Computed values

| Crystal | Space group | System | Method | Remark | Result |
|---|---|---|---|---|---|
| Ba2Sr6Au | Fm-3m | (111) surface, 7.0 Å film | DFT-HSE06 | doubtful: it includes the strain energy of another functional's geometry | surface formation energy 0.30 J m⁻² |
| Ni5Pd3Cu4Sn4 | Pmmm | - | MACE-MPA-0 (machine-learned potential) | - | transverse wave speed cT in a polycrystalline solid 2.305 km/s; Debye temperature derived from elastic moduli 317.2 K |
| RbNaTeBr6 | P312 | (11-20) surface, 14.7 Å thick film | rMS-RPBEl | - | electron affinity χ 4.51 eV |
| SrGaAlS4 | P4/nbm | (100) surface, 11.0 Å thick film | DFT-r2SCAN | - | electron affinity χ 3.38 eV |
| MgIn3Sn2 | - | slab model of the (010) surface, around 14 Å in thickness, indices relative to the ordered structure's axes, outermost Sn exchanged for Ge | DFT (LDA) | - | vacuum work function 4.35 eV |
| B7N4P3 | Imm2 | Si_B (site 5 of 7), doped with 14.3% silicon | MS1 | - | calculated E_LUMO − E_HOMO 0.000 eV |
| Sc3RuAg2 | - | slab model of the (110) surface, around 9 Å in thickness, indices relative to the ordered structure's axes, outermost Ag exchanged for Cu | DFT-HSE06 | - | vacuum work function 3.52 eV |
| TiAl5 | C2/m | - | r2SCAN+SOC | - | D(E) averaged from about 0.4 eV below to about 0.4 eV above EF 0.583 states/eV per atom |